Computed values

formula & symmetry & case & method & remark & result \\
\hline
V$_4$AuAsN$_2$ & P-6m2 & - & hybrid DFT (HSE06) & - & calculated band gap 0.00 eV \\
RbIn4I5 & - & (100) film, about 11 Å thick ({310} on the underlying cubic axes), with Tl for the outermost In & hybrid DFT (HSE06) & - & ionization potential 4.80 eV \\
AgCdInSe3 & Cm & Na substituting for Cd, 1 in 6 & PET-OMat-S+D3(BJ) (machine-learned potential) & - & substitutional energy -0.28 eV \\
Cd3Hg2S3Se2 & C2 & Tl substituting for Hg, 1 in 6 & DFT-PBEsol & - & substitutional energy 0.44 eV \\
3R-CuAlO$_2$ & - & iridium on the aluminum site, 1 in 7 & optB88-vdW & doubtful: it includes the strain energy of another functional's geometry & substitutional energy 6.75 eV \\
K$_8$Na$_3$Tl$_{13}$ & R-3m & neutral potassium vacancy (12-fold site), 24-atom cell & WC & - & near-Fermi-level density of states (DOS, window half-width ≈ 0.4 eV) 0.511 states/eV per atom \\
SiSTe & P2$_1$/c & 2D sheet, 2 layers & rev-vdW-DF2 & - & CBM depth below vacuum 3.84 eV \\
Hf$_2$Ti$_3$Rh & R-3m & neutral hafnium-on-rhodium antisite, 24-atom cell & optPBE-vdW & - & near-Fermi-level density of states (DOS, window half-width ≈ 0.4 eV) 1.229 states/eV per atom \\
AuAg$_7$ & Fm-3m & neutral gold vacancy, 32-atom cell & HSEsol & doubtful & near-Fermi-level density of states (DOS, window half-width ≈ 0.4 eV) 0.226 states/eV per atom \\
Y$_2$AuSi$_2$ & - & thin (100)-oriented layer, about 10 Å thick (on the ordered crystal's own axes), with La for the outermost Y & MS0 & - & work function 2.40 eV \\
La2Pd6Zn & P-3m1 & (10-11) surface, 7.6 Å film & rev-vdW-DF2 & - & near-Fermi-level density of states (DOS, window half-width ≈ 0.2 eV) 0.318 states/eV per atom \\
K$_2$PbO$_3$ & Cmc2$_1$ & nitrogen on the oxygen site (next to 2 Pb), 1 in 18 & r2SCAN+rVV10 & doubtful: it includes the strain energy of another functional's geometry & substitutional energy 4.67 eV \\